Simulation summary

VMnSe3F (P3m1) by r2SCAN+rVV10 => formation enthalpy -1.31 eV/atom
B2 ZnAu by DFT-r2SCAN => formation enthalpy -0.22 eV/atom; vs lab value: formation enthalpy = -46.1 kJ/mol, or -0.239 eV/atom (298 K)
RuPdYO5 (C2/c) by DFT-r2SCAN => formation enthalpy -1.62 eV/atom
RhFeO3 (R3m) by r2SCAN+U => formation enthalpy -1.31 eV/atom
CoNiTe3 (R-3) by r2SCAN+rVV10 => formation enthalpy -0.18 eV/atom
NiAs-type iron monosulfide by r2SCAN+rVV10 => formation enthalpy -0.34 eV/atom; vs lab value: formation enthalpy = -95.3 kJ/mol (NiAs type, 298 K)
Ru5Ti2B3 (Pnma) by DFT-r2SCAN => formation enthalpy -0.61 eV/atom
TiSc2FeO5N (P-6m2) by r2SCAN+U => formation enthalpy -2.87 eV/atom
Mo3GaO6 (P-1) by DFT-r2SCAN => formation enthalpy -1.88 eV/atom
Al2ZrS5 (P-3m1) by r2SCAN+rVV10 => formation enthalpy -1.43 eV/atom
YTe2 (P4/nmm) by r2SCAN+rVV10 => formation enthalpy -1.38 eV/atom
Sc2B3N5 (P21), spin-unpolarized by DFT-r2SCAN => formation enthalpy -1.56 eV/atom